{"formula": "CsHf6N8", "sg": "#164", "xc": "r2SCAN+rVV10", "V/N [A^3/atom]": 15.2}